Calculations on Ti3Se4 (C2/m) with r2SCAN yield an electronic DOS in a window of about ±0.2 eV centered on the Fermi energy of 0.819 states/eV per atom. Calculations on the (111) surface of Fe (Fm-3m) (11.8 Å film) with PBEsol (remark: doubtful) yield an E_vac − E_F of 5.3 eV. Experimentally, Fe (Im-3m) has a work function of 4.3 eV (single crystal, (111) face). With PBEsol, we obtain for N substituting for O (next to 1 Ir and 1 W) in NbWIrO9 (P3) (1 in 27) (remark: doubtful: the cell isn't fully relaxed) an energy of substitution of 3.2 eV. Calculations on Cl substituting for O (site 2 of 2) in NaZnSO4F (C2/c) (1 in 16) with HSE06 yield a computed largest E_g near the Fermi energy of 2.143 eV, a computed gap between the highest occupied and lowest unoccupied levels of 2.143 eV, a M_tot per cell of 1 Bohr magnetons and a maximum local spin moment of 0.180 Bohr magnetons.